First-principles data

We ran r2SCAN-D4/SMD//B3LYP-D4 on the aqueous AlF2(H2O)-OAl(OH)2(H2O) + HCl reaction (Al–O cleavage, Al2O3 cluster model) (3 further explicit waters, etchant at 1 mol/L, its parts already together, a path on which the metal first binds the new group) (remark: this method missed its lab check; includes the metal's uptake of water; the metal may hold too few waters; forms with a further bridge, which can be much lower, were left out) and found that its Gibbs free energy of the reactant complex relative to the separated reactants at 25 °C is -44.2 kJ mol⁻¹, its G_rel of the 1st TS (forming Al–Cl bond, 25 °C, zero at separated reactants) is -8.6 kJ mol⁻¹, its ΔG(INT) relative to isolated reactants (bond unbroken, new metal-bound group other than H₂O, T = 25 °C) is -28.2 kJ mol⁻¹, its relative free energy of TS2 at 25 °C (Al-O cleavage, separated reactants taken as zero) is 4.1 kJ mol⁻¹ and its G_rel of the product complex (25 °C, reference: infinitely separated reactants) is -3.7 kJ mol⁻¹.
When the reaction of the WO3 model cluster WO2(OH)-OWO2OH with HF2⁻ and NH4⁺ in water that breaks the W–O bond (3 further explicit waters, etchant at 1 mol/L, its parts already together, a path on which the metal first binds the new group) is calculated with r2SCAN-D4/SMD//B3LYP-D4 (remark: this method missed its lab check; includes the metal's uptake of water; the metal may hold too few waters; forms with a further bridge, which can be much lower, were left out), the Gibbs free energy of the reactant complex relative to the separated reactants at 25 °C is -46.1 kJ mol⁻¹, the G_rel of the 1st TS (forming W–F bond, 25 °C, zero at separated reactants) is -17.5 kJ mol⁻¹, the relative free energy ΔG of IM1 at 25 °C (bond still intact, new ligand other than water at the metal centre, separated reactants taken as zero) is -58.8 kJ mol⁻¹, the G(TS2) − G(separated reactants) for the W–F bond-forming and H-transfer step at 25 °C is -41.3 kJ mol⁻¹, the Gibbs energy of the 2nd intermediate with respect to the infinitely separated reactants at 25 °C (bond retained, new group other than water coordinated to the metal) is -89.0 kJ mol⁻¹ and the free energy at 25 °C of the third activated complex (cleavage of the W-O bond) with the separated reactants taken as zero is -40.5 kJ mol⁻¹.